Simulation summary

1. reaction AlH2(acac)* → AlH(acac)* + H* on Ni(111), acac: acetylacetonate: r2SCAN+rVV10//rev-vdW-DF2 (remark: the same calculation in rev-vdW-DF2 missed its lab check) Ea,app (from the gas-phase reactant) -2.48 eV
2. bare α-Al2O3(0001), C atom (bonded to 3 H and Si; C-Si 1.86 Å) of intact adsorbed SiMe3(OMe), coverage 0.73 per nm²: r2SCAN+rVV10 (remark: at best metastable, as a reacted form is lower) r(C-H) 1.09 angstrom, perpendicular height above the outermost heavy atom of the adsorbate-free substrate 5.0 angstrom
3. reduced-density amorphous InGaZnO4 (ρ = 4.75 g cm⁻³), O atom (bonded to 1 In, 1 Ga and 1 Zn; 2.65 Å from the defect) at interstitial H (charge -1; as H on metal; nearest metals Ga at 1.6 Å, Zn at 2.4 Å, Ga at 3.3 Å, Zn at 3.4 Å and Zn at 3.5 Å): LAK on r2SCAN geometries (remark: such values missed their lab check; a learned potential made the glass; usually not the lowest form at this charge) ¹⁷O QCC (C_Q) 3.82 MHz
4. HI(ads) → H(ads) + I(ads) on Ru(0001) with 5.9 I atoms per nm² preadsorbed, slab cell with a surface area of 1.02 nm²: harmonic transition-state theory on rev-vdW-DF2 (remark: this method missed its lab check on clean surfaces' barriers; any barrier to entering the layer is left out; the saddle is mainly another motion than the bond's breaking) log10(reaction probability per collision from the gas) at 300 °C, site blocking by the layer ignored 0.0